DFT-PBEsol predicts that monoclinic ZrO2 in P2_1/c, no. 14 ([010] axis strained uniaxially by +1.5%) has a maximum first-shell bond length around zirconium of 2.259 Å and a mean ε_trans of -0.696 %. DFT-PBE predicts that Pb2TaSnO6 (lead tantalum tin oxide) in P4/mmm, no. 123 has a theoretical density of 9.437 g cm⁻³, an average nearest-neighbor distance ⟨d_NN⟩ of 2.203 Å, an a-axis lattice constant of 4.133 Å, a c-axis lattice parameter of 8.345 Å and a Pb-site bond length averaged over the 12 nearest neighbours of 2.934 Å. DFT-PBEsol predicts that V2H in C2/m has a V/N of 9 Å³/atom. DFT-r2SCAN gives TaTiNb2Cu4 in P4mm (at 16 GPa) a density of electronic states g(E) within roughly 0.2 eV on either side of the Fermi level of 0.751 states/eV per atom.